Calculations on the gas-phase reaction MnCp(CO)2(CNMe) → MnCp(CO)2 + CNMe (CNMe: methyl isocyanide) with ωB97M-V//PBE0-D3(BJ) (remark: this method missed its lab check; unsure, as CCSD(T) disagrees; a ground state's spin is unsure) yield a bond dissociation enthalpy at 298 K of 175.3 kJ/mol, a Gibbs energy of reaction at 298 K and 1 bar of 124 kJ/mol, a Gibbs energy of reaction at 500 K and 1 bar of 86 kJ/mol and a Gibbs energy of reaction at 700 K and 1 bar of 49 kJ/mol. Calculations on an O atom (bonded to 2 In and 1 Ga; 2.68 Å from the defect) at an O vacancy holding two H (charge +2; as one H on metal and a hydroxyl; the missing O was bonded to 1 In, 1 Ga and 1 Zn; nearest metals Zn at 1.9 Å, In at 2.1 Å, Ga at 2.7 Å, Zn at 3.4 Å and Zn at 3.4 Å) in amorphous InGaZnO4 of low density (5.53 g/cm³) with HSE06 on r2SCAN geometries (remark: such values missed their lab check; a learned potential made the glass) yield a quadrupole coupling C_Q of ¹⁷O of 5.72 MHz. With r2SCAN on r2SCAN+rVV10 geometries, we obtain for the reaction Si-H + H2O → Si-OH + H2 of one molecule with one Si-H bond in hydrogenated amorphous silicon, with 10% H (modelled as H12Si108) (lowest found in a search over such bonds) (remark: barely checked against measurements; a learned potential made the glass; some cells of the glass have a lower form; probably about 0.2 eV too low, to judge by coupled cluster on molecules) a transition-state energy (relative to the free gas and the empty glass) of 1.33 eV. Calculations on the gas-phase reaction V(NEt2)4 → V(NEt2)3 + NEt2 with a collision-limit estimate on ωB97M(2)//PBE0-D3(BJ) (remark: not checked against measurements) yield a log10 of an upper bound on the high-pressure rate constant in s⁻¹ (200 °C) of -13.1, a log10 of an upper bound on the high-pressure rate constant in s⁻¹ (300 °C) of -7.2 and a log10 of an upper bound on the high-pressure rate constant in s⁻¹ (400 °C) of -3.0. With optB88-vdW//r2SCAN+rVV10, we obtain for the reaction MoCl5 → MoCl4* + Cl* at a full inhibitor layer of imidazole (bound by imidazole → C3H3N2* + ½ H2; 5.9 per nm²), less one molecule per cell, on Mo(110) (clean surface) (1.54 nm² of surface per supercell) (remark: not checked against measurements) a reaction energy (from the separated reactants to the adsorbed products) of -3.53 eV. Calculations on the reaction In* + 3 F* + 3 Sn(acac)2(g) → In vacancy + In(acac)3(g) + 3 SnF(acac)(g) at a top In atom (originally bonded to 6 F) on (01-12) InF<sub>3</sub> surface (periodic surface cell, 1.17 nm² in area) with rev-vdW-DF2//r2SCAN+rVV10 (remark: r2SCAN+rVV10 missed its lab check on which materials etch) yield an overall reaction energy per atom removed of 2.24 eV. With r2SCAN, we obtain for a nearest-neighbor V<sub>O</sub>–V<sub>Sn</sub> pair in tetragonal rutile SnO<sub>2</sub> (charge -2, atom: Sn with 6 O at 1.94 to 2.16 Å, 3.0 Å from the defect) a Bader charge of Sn (ground state) of 2.57 e and a change in the Bader charge of Sn (from the perfect crystal) of -0.01 e. Calculations on the reaction O-H* + RuCp2 → O-Ru(C5H5)* + CpH (RuCp2 = bis(cyclopentadienyl)ruthenium) at a full inhibitor layer of (dimethylamino)trimethylsilane (bound by SiMe3(NMe2) + H* → SiC3H9* + C2H7N; 2.8 per nm²) on a-SiO<sub>2</sub> slab with 4.1 surface OH per nm² (1.45 nm² of surface per supercell) with ωB97M-V//r2SCAN+rVV10 (remark: not checked against measurements; one patch of a glass that a learned potential made; the slab has a lower form) yield a transition-state energy (relative to the separated reactants) of 3.40 eV, an activation barrier (from the adsorbed state) of 4.04 eV, a shift of the transition-state energy by the inhibitor (inhibited less uninhibited surface, each at its best site) of 2.59 eV, a reaction energy (from the separated reactants to the adsorbed products) of 2.49 eV and a reaction energy (from the separated reactants to the separated products) of 2.10 eV. Calculations on a F<sub>i</sub> center in RuSi (Pm-3m, no. 221) with PBEsol (remark: not checked against measurements; a host atom left its site as it relaxed) yield a formation energy relative to that of F's most stable site (extreme Ru-rich limit, where a native defect costs no energy) of 2.90 eV, a formation energy relative to that of F's most stable site (extreme Si-rich limit, where a native defect costs no energy) of 3.11 eV and a formation energy relative to that of F's most stable site (chemical potentials midway between their two extremes) of 2.33 eV. Calculations on an O vacancy with added H near the interface of HfO2 on Si(001) (0.3 Å into the amorphous HfO2 from interface 1, the upper (001) face of Si against HfO2) with HSE06 (remark: one site in one model; the defect moves or rebonds away from this site; a nearby site is lower; the passivant doesn't stay bonded at the defect; its depth differs with its charge; not checked against measurements) yield a binding energy (positive if bound) relative to interstitial H 6.9 Å into the amorphous HfO2 (Fermi level at the CBM of Si) of 0.14 eV. Calculations on an unsupported (0001) film with a thickness of 1.07 nm, made of Ru (P6<sub>3</sub>/mmc, no. 194) (5-atomic-layer slab, ordered Cl adsorption on the top side at a coverage of 7.9 × 10¹⁴ atoms/cm²) with r2SCAN (remark: this method missed its lab check on elements' work functions) yield a work function (mean of the top and bottom faces) of 5.03 eV. With transition-state theory on ωB97M-V//r2SCAN+rVV10, we obtain for the reaction Ge-H* + SiMe3(NMe2) → Ge-SiMe3* + HNMe2 (SiMe3(NMe2) = (dimethylamino)trimethylsilane) on H-covered Si<sub>0.5</sub>Ge<sub>0.5</sub>(100)-(2×1) in which both atoms of every dimer carry one H each (1.22 nm² supercell, gas pressure 10 Pa) (remark: r2SCAN+rVV10 missed its lab check on sticking probabilities; one random arrangement of the alloy) a log10 of the net rate per site in s⁻¹, ignoring competing reactions (150 °C) of -10.1, a log10 of the net rate per site in s⁻¹, ignoring competing reactions (250 °C) of -8.5, a log10 of the net rate per site in s⁻¹, ignoring competing reactions (350 °C) of -7.4 and a log10 of the net rate per site in s⁻¹, ignoring competing reactions (450 °C) of -6.6. With HSE06, we obtain for vanadium incorporated on the silicon sublattice in sinoite (Si<sub>2</sub>ON<sub>2</sub>) (remark: the carriers may be the host's own; a charge may not be stable; this method missed its lab check) a lowest stable charge of -2 e. Calculations on Cd on Hf's site in monoclinic HfO2 (P21/c) (charge -2, atom: O with 2 Hf at 1.97 to 2.05 Å and 1 Cd at 2.19 Å, 2.2 Å from the defect) with r2SCAN yield a Bader charge of O (ground state) of -1.26 e and a change in the Bader charge of O (from the perfect crystal) of 0.03 e. With r2SCAN, we obtain for an O atom (neighbours Ga at 1.85 Å (which has 4 O), Ga at 1.94 Å (4 O), Ga at 1.98 Å (5 O); 3.49 Å from the defect) at an O vacancy (charge +1; the missing O was bonded to 3 Ga; nearest metals Ga at 1.9 Å, Ga at 2.3 Å, Ga at 2.9 Å, Ga at 3.2 Å and Ga at 3.5 Å) in amorphous Ga2O3 (remark: not checked against measurements; a learned potential made the glass; this form is never the stable one in HSE06) an isotropic ¹⁷O hyperfine coupling of -49.2 MHz, a principal ¹⁷O hyperfine value (smallest in size) of -39.7 MHz, a principal ¹⁷O hyperfine value (middle in size) of -39.9 MHz and a principal ¹⁷O hyperfine value (largest in size) of -67.9 MHz. Calculations on a van der Waals heterostructure of monolayer GaSe on polar monolayer Ga<sub>2</sub>Se<sub>3</sub> (α-In<sub>2</sub>Se<sub>3</sub> structure) (1×1/1×1 stack, matching strain applied to the polar layer, its 6-fold side facing GaSe and its polarization P pointing away) with r2SCAN+rVV10 (remark: not checked against measurements) yield a valence band maximum relative to the vacuum above (at 0.21 of the way from Γ to K) of -5.937 eV, a share of the valence band maximum on layer 1 from the bottom of 15 %, a share of the valence band maximum on layer 2 from the bottom of 85 %, a conduction band minimum relative to the vacuum above (at M) of -4.813 eV, a share of the conduction band minimum on layer 1 from the bottom of 97 % and a share of the conduction band minimum on layer 2 from the bottom of 3 %. With LAK on r2SCAN geometries, we obtain for ZnO:Si (P6₃mc) with [Si] = 8.8×10²⁰ cm⁻³ (2.08% of Zn sites) (neutral dopants in a periodic supercell, undoped r2SCAN lattice parameters, without SOC) (remark: not checked against measurements) a number of free electrons per dopant of 2. With rev-vdW-DF2, we obtain for an adlayer of CH3O on Sc/Si-terminated ScSi(010) (axes c < a < b) (1.16 nm² cell) (remark: the surface itself rearranges; the program warned about an electronic state) a work function (7.7 per nm²) of 3.31 eV, a mean Bader charge per adsorbate (7.7 per nm²) of -0.67 e, a work function (8.6 per nm²) of 3.46 eV and a mean Bader charge per adsorbate (8.6 per nm²) of -0.65 e. Calculations on (0001) cleavage through a layer of substitutional S on Co sites in Co (P6<sub>3</sub>/mmc, no. 194) (S areal density 4.78 nm⁻², i.e. 1 per 4 in-plane primitive cells, uncharged cell, interlayer spacing 1.98 Å at the cut) with PBEsol yield a traction (at a rigid opening of 0.25 Å) of 23.8 GPa, a traction (at a rigid opening of 0.45 Å) of 28.5 GPa, a traction (at a rigid opening of 0.5 Å) of 28.6 GPa, a traction (at a rigid opening of 0.65 Å) of 27.6 GPa, a traction (at a rigid opening of 0.9 Å) of 23.1 GPa and a traction (at a rigid opening of 1.4 Å) of 13.4 GPa. With LAK on r2SCAN geometries, we obtain for a Ga atom (neighbours O at 1.82, 1.86 and 1.99 Å; nearest metal Zn at 3.02 Å; 1.7 Å from the defect) with the most spin in its sphere at an O vacancy (charge +1; the missing O was bonded to 1 Ga and 2 Zn; nearest metals Ga at 1.7 Å, Zn at 2.0 Å, Zn at 2.3 Å, Ga at 3.2 Å and Ga at 3.5 Å) in Ga-Zn-O in the amorphous phase (Ga:Zn at. ratio 1:2) (remark: not checked against measurements; a learned potential made the glass; the isotropic part lacks core polarization; this form is never the stable one in HSE06) an isotropic ⁶⁹Ga hyperfine coupling of 1834 MHz, a principal ⁶⁹Ga hyperfine value (smallest in size) of 1770 MHz, a principal ⁶⁹Ga hyperfine value (middle in size) of 1773 MHz and a principal ⁶⁹Ga hyperfine value (largest in size) of 1960 MHz. With B3LYP-D4/C-PCM with no outer waters, we obtain for Ru(C<sub>2</sub>H<sub>3</sub>O<sub>2</sub>)(H<sub>2</sub>O)<sub>5</sub>²⁺ (aq) (octahedral, doublet, ligand bound by 1 carboxyl O; ligand, in any protonation state: acetate) a highest harmonic wavenumber of 3786 cm-1. Calculations on O vacancy with 2 added H atoms near the amorphous Al<sub>2</sub>O<sub>3</sub>/amorphous SiO<sub>2</sub> interface (distance from interface 1 into the amorphous Al<sub>2</sub>O<sub>3</sub>: 1.2 Å) with HSE06 (remark: one site in one model; a nearby site is lower; a lower state of another sort isn't counted; not checked against measurements) yield a binding energy (positive if bound) relative to 2 separate atoms of interstitial H 2.1 Å into the amorphous Al2O3 (Fermi level at the CBM of amorphous Al2O3) of -0.84 eV. Calculations on the gas-phase reaction HfCl4 + SiF(OH)(OSiH3)2 → Hf(OSiF(OSiH3)2)Cl3 + HCl (second reactant: a molecular model of a silanol beside a fluoride; surface modeled: silica) with r2SCAN-D4//ωB97X-D3(BJ) (remark: not checked against measurements; the saddle lies below the separated products; another of the model's groups binds in the highest saddle, which may lie too low) yield an activation enthalpy at 298 K (from separated reactants, singlet path) of -16.5 kJ/mol. With transition-state theory on optB88-vdW//r2SCAN+rVV10 (no better than guessing on published processes), we obtain for the initial uptake of tricarbonyl(trimethylenemethane)ruthenium after the inhibitor butylphosphonic acid (100 Pa; a full layer wherever it stays) on bare Ru(0001) versus methylated amorphous SiO<sub>2</sub> (SiOCH model) with 2.8 Si-CH<sub>3</sub> per nm² and 1.4 OH per nm² (precursor gas at 10 Pa) (remark: r2SCAN+rVV10 missed its lab check on sticking probabilities; first steps on ideal surfaces, not a film's selectivity; one patch of a glass that a learned potential made; the limits are for a further step that takes 1 s or no time; the slab may have a lower form; this approach missed its lab check on selectivity; uptake on Ru(0001) is rough) a lower limit of log10 of the uptake rate on Ru(0001) over that on SiOCH (150 °C) of -51.2, a lower limit of log10 of the uptake rate on Ru(0001) over that on SiOCH (250 °C) of -41.6, a upper limit of log10 of the uptake rate on Ru(0001) over that on SiOCH (150 °C) of -49.6 and a upper limit of log10 of the uptake rate on Ru(0001) over that on SiOCH (250 °C) of -37.8.